First-principles data

Compound, Space group, Case, Method, Remark, Result
Ru2VO6, P42/mnm, -, DFT-LDA, doubtful: it includes the strain energy of another functional's geometry, formation energy -1.94 eV per atom
Cr3Pt12Al, P4/mmm, -, OFR2, -, net magnetic moment 0.51 μB per atom
CrB-type ScSi, Cmcm, +3% biaxial strain in the (100) plane, mBEEF, -, volume 18.8 Å³ per atom
CuGa2Te4, P-42m, -, r²SCAN, -, density 5.729 g/cm³; mean distance to the nearest neighbour 2.592 Å; lattice constant a 5.754 Å; lattice constant c 6.245 Å; shortest distance from Cu to another atom 2.578 Å
Al3B4N7, R3m, "+1% uniaxial strain along [11-20], other dimensions held", r²SCAN, -, "hole mass (harmonic mean over directions) 0.855 m_e; energy relative to the unstrained cell 1.027 meV/atom; uniaxial stress, positive in tension 4.692 GPa"
CuCr2S4, P2/m, -, DFT-LDA, doubtful: it includes the strain energy of another functional's geometry, energy relative to the I41/amd structure 105.8 meV/atom
YSc2InP, P4/mmm, -, r²SCAN, -, formation energy -0.88 eV per atom
ordered Hf1.5Ti1.5Ru2Ir, P4/mmm, -, r²SCAN, -, formation energy -0.84 eV per atom
PtAg3Cu4, Pmm2, "(010) biaxial strain, ε = -0.75%", AM05, -, calculated band gap 0.00 eV
CuZnGaO3, P3m1, -, rev-vdW-DF2, -, formation energy -1.26 eV per atom
Fe2OsB3, R32, -, GGA-PBEsol, -, elastic constant C33 693.1 GPa; elastic constant C44 205.9 GPa; Poisson's ratio (Hill average) 0.262; longitudinal speed of sound in a polycrystal 7.379 km/s; transverse speed of sound in a polycrystal 4.190 km/s; elastic Debye temperature 672.0 K
H2TeNF5, P21, -, GW (G0W0@PBE), -, calculated smallest direct gap 6.782 eV